DFT results

## α-cristobalite SiO2(101) with a single-silanol density of 4.9 nm⁻², band of the O-H stretch of weakly hydrogen-bonded OH bonded to Hf and Si (one mode per cell) at the reacting site after the step O-HfCl3* + N2H4 → O-HfCl2(NHNH2)* + HCl (earlier: HfCl4 binds at O-H and loses Cl as HCl), cell area 1.6 nm²
rev-vdW-DF2 results
remark: not checked against measurements; the product may have lower forms
infrared intensity (per cell, field normal to the surface): 4.0 km/mol

## hydroxylated alpha-Al2O3 (0001) carrying 15.3 × 10¹⁴ bridging OH/cm², band of the C-C stretch of CH bonded to two C and Hf (mixed with the bend of CH bonded to two C and Hf; the 4th highest in wavenumber of 4 such; one mode per cell) at the reacting site after the step O-H* + Hf(MeCp)2Me(OMe) → O-Hf(MeCp)2(OMe)* + CH4, cell area 1.4 nm²
rev-vdW-DF2 results
remark: not checked against measurements; the product may have lower forms
infrared intensity (per cell, field normal to the surface): 0.1 km/mol

## (0001) face of beta-Si3N4 carrying 6.0 NH2 sites and 6.0 NH sites per nm², band of the antisymmetric N-C stretch of CH3 bonded to N (mixed with the rock of CH3 bonded to N; one mode per cell) at the reacting site after the step N-H* + HfCp(NMe2)3 → N-Hf(C5H5)(NMe2)2* + HNMe2, cell area 1.5 nm²
DFT (PBEsol) results
remark: not checked against measurements; the product may have lower forms; rough, from few k-points
infrared intensity (per cell, summed over both in-plane directions): 21 km/mol

## otherwise H-covered Si(001)-2×1, band of the rock of SiH3 bonded to Ge (2 modes per cell) at the reacting site after the step SiH3Cl(g) → SiH3* + Cl* (at neighbouring atoms of two dimers in one row (bare Ge and bare Ge)), 2.4 nm² cell
DFT (PBEsol) results
remark: not checked against measurements; the product may have lower forms; rough, from few k-points
infrared intensity (per cell, summed over both in-plane directions): 15 km/mol

## hydroxylated monoclinic HfO2(001), with 7.6 bridging OH per nm², band of the Hf-Cl stretch of Cl bonded to two Hf (mixed with the skeletal bend at Hf bonded to Cl and six O; one mode per cell) at the reacting site after the step O-H* + HfCl4 → O-HfCl3* + HCl, 1.1 nm² cell
DFT (PBEsol) results
remark: not checked against measurements; the product may have lower forms; less sure, as it couples to atoms that were held
infrared intensity (per cell, field normal to the surface): 0.0 km/mol

## H-covered Ge(001)-2×1, with its top layer of Si, band of the bend of H bonded to two Si (mixed with the bend of SiH bonded to two Ge; the higher in wavenumber of 2 such; one mode per cell) at the reacting site after the step H* + H* → H2(g) (with both atoms from the first of two neighbouring top atoms that aren't dimerised (SiH-H and SiH-H); each site atom also has an outer H), 2.6 nm² cell
rev-vdW-DF2 results
remark: not checked against measurements; the product may have lower forms
infrared intensity (per cell, field normal to the surface): 1.9 km/mol

## AlN(10-10), with one NH2 on each top Al and one H on each top N, band of the antisymmetric Mo-O stretch of O bonded to Mo (mixed with the twist of NH2 bonded to Al and Mo; one mode per cell) at the reacting site after the step N-H* + MoO2Cl2 → N-MoO2Cl* + HCl, 0.9 nm² cell
rev-vdW-DF2 results
remark: not checked against measurements; the product may have lower forms
infrared intensity (per cell, field normal to the surface): 17 km/mol